First-principles data

crystal & symmetry & theory & shear modulus μ [GPa] & Young's modulus of elasticity [GPa] \\
\hline
UVC$_{2}$ & Pnma, orthorhombic & r2SCAN & 140 & 353 \\
Lu$_{7}$HfNb$_{8}$C$_{16}$ & P$\bar{1}$, triclinic & r2SCAN & 179 & 425 \\
TaMnAl & Imma, orthorhombic & r2SCAN & 128 & 298 \\
TmMgAu & P$\bar{6}$2m, hexagonal & r2SCAN & 26 & 71 \\
La$_{2}$Sc$_{3}$Ga$_{4}$ & P2$_{1}$/c, monoclinic & r²SCAN+rVV10 & 38 & 96 \\
CdGeSbAs & Cc, monoclinic & r²SCAN+rVV10 & 26 & 68 \\
NdIr2Al2 & P4/nmm & r2SCAN & 46 & 126 \\
Hg$_{8}$Cd$_{7}$PtO$_{16}$ & C2/m, monoclinic & r2SCAN & 19 & 52 \\
TlFe(BO$_{3}$)$_{2}$ & R$\bar{3}$, rhombohedral & r²SCAN+U & 69 & 182 \\
Hg$_{8}$Cd$_{7}$RhTe$_{8}$Se$_{8}$ & P1, triclinic & r²SCAN+rVV10 & 14 & 37 \\
Fe6 Ga6 Sm1 & #71 & r2SCAN & 70 & 175 \\
Sc$_{2}$Zr$_{8}$O$_{19}$ & P$\bar{4}$m2, tetragonal & r2SCAN & 84 & 222 \\
Sc$_{3}$AsTe$_{3}$ & I4$_{1}$32, cubic & r2SCAN & 36 & 86 \\
La$_{4}$Ga$_{6}$O$_{15}$ & Ima2, orthorhombic & r2SCAN & 51 & 135 \\
Zr4IrCu & I422 & r2SCAN & 28 & 78 \\
GaVO$_{3}$ & P$\bar{1}$, triclinic & r²SCAN+U & 70 & 185 \\